First-principles data

Formula, Symmetry, System, Functional, Remark, Result, lab value
S3SeVW, #156, under biaxial strain of +1% in the (0001) plane, HSE06+D3(BJ), -, calculated bandgap 0.0 eV, -
beta1-AlCu3, #225, uniaxially strained by -1.5% along [111], BLYP, -, lowest optical phonon frequency at Γ (imaginary shown as negative) 138.3 cm⁻¹, -
SiTa5, #10, -, DFT-PBEsol, -, cell parameter a 4.446 Å; unit-cell parameter b 3.423 Å; lattice parameter c 7.138 Å; ρ_calc 15.29 g/cm^3; average nearest-neighbor distance 2.759 Å; average bond length from Si to its 14 closest atoms 2.965 Å, SiTa5 (hexagonal): density = 12.86 g/cm³ (theoretical density)
CFe2Ga, #12, -, DFT-HSE06, not the ground state; without LO-TO splitting, highest Γ-point phonon frequency 619 cm⁻¹, -
Sc3N2, C2/m, -, DFT-r2SCAN, -, cell parameter a 5.562 Å; unit-cell parameter b 3.211 Å; lattice parameter c 7.920 Å; ρ_calc 3.825 g/cm^3; average nearest-neighbor distance 2.198 Å; average bond length from Sc to its 3 closest atoms 2.214 Å, -
Pd2Ga3, P-3m1, on the lattice of Pd2Al3, HSE12s, -, calculated bandgap 0.0 eV, -
Nb3Mo, Immm, -, OFR2, -, cell volume per atom 17 Å3/atom, -
CoCuPd8, Cmmm, at 6 GPa, DFT-PBEsol, -, lowest optical phonon frequency at Γ (imaginary shown as negative) 94.02 cm⁻¹, -